Calculated properties

Ga3N2P(100) [#5] (10.1 Å film) was studied in HSE06, where its ionization potential equals 6.2 eV.